Calculated properties

With harmonic transition-state theory on RPBE//rev-vdW-DF2, we obtain for the reaction CH3C* → CH3* + C* on Si-terminated C54-TiSi2(111) (remark: the surface itself rearranges) a log10 of the backward rate constant in s⁻¹ (300 °C, per site at unit coverages) of 1.9.
With harmonic transition-state theory on r2SCAN+rVV10//rev-vdW-DF2, we obtain for the surface reaction between Al(CH₃)₃Cl* and WCl₄* giving Al(CH₃)₂Cl* and W(CH₃)Cl₄* on tungsten (110) (remark: the same calculation in rev-vdW-DF2 missed its lab check on barriers; the barrier may be far too high, as the path may not begin at the reactant's lowest pose; the path may not begin at the reactant's pose; only an estimate, as no saddle converged) a log10 of the backward rate constant in s⁻¹ (300 °C, per site at unit coverages) of 0.6.